Calculated properties

DFT (PBEsol) run on BaCaSn (Pnma), (010) surface, 10.5 Å film finished: electron affinity = 2.5 eV
DFT-LDA run on Ga2STe2 (Imm2), (100) surface, film thickness 12.3 Å finished: electron affinity = 4.0 eV
DFT (r2SCAN) run on Pb5SSe4 (I4/m), (001) surface, 12.1 Å film finished: electron affinity = 3.1 eV
DFT (r2SCAN) run on ZnMgSSe (P6_3mc), (10-10) surface, film thickness 6.9 Å finished: electron affinity = 3.4 eV
HSE06+D3 run on TlAu3O6 (C2/m), sheet, 1 layer finished: electron affinity = 4.3 eV
MS2 run on PtVSe4, 2D sheet (remark: doubtful) finished: electron affinity = 4.7 eV
DFT (r2SCAN) run on YAgSe2 (P-3m1), (10-10) surface, 13.9 Å film finished: electron affinity = 4.1 eV
hybrid DFT (HSE06) run on MgO (P63mc), (10-10) surface, 11.3 Å film finished: electron affinity = 2.6 eV [experiment: MgO (Fm-3m): electron affinity = 0.85 eV]
r2SCAN+rVV10 run on MoK2O2S2 (C2/c), (001) surface, film thickness 4.1 Å finished: electron affinity = 3.0 eV
DFT (r2SCAN) run on Mg2HgZnSe4 (I-42m), (100) surface, 11.9 Å film finished: electron affinity = 4.2 eV
hybrid DFT (HSE06) run on CaGeO3 (C2/c), (001) surface, 5.4 Å film finished: electron affinity = 2.2 eV
SCAN+rVV10 run on MgSn4Te5 (R-3m), (11-20) surface, 8.8 Å film finished: electron affinity = 3.9 eV